Simulation summary

Compound, Symmetry, Case, Method, Result
Ti3SiC2, P63/mmc, "Sb migration by the vacancy mechanism, on Si's site, paired with a vacancy of Si", r²SCAN, "net atomic charge of Sb from Bader analysis, lowest-energy state -1.04 e; μ(Sb) in the lowest-energy state 0 μB; relaxation volume Ω_rel of the lowest-energy state 7.3 Å³; minimum Sb-Ti distance in the ground state 2.70 Å; minimum Sb-Si distance in the ground state 3.08 Å"
intermetallic IrAl, "Pm3̄m, no. 221", "Sb diffusing by the vacancy mechanism, on the Ir sublattice, in a pair with one Ir vacancy", r²SCAN, Bader charge on Sb at the saddle point -0.27 e; m_Sb at the TS 0 μB; relaxation volume at the saddle point 16.2 Å³; minimum Sb-Ir distance at the transition state 2.66 Å; minimum Sb-Al distance at the transition state 2.68 Å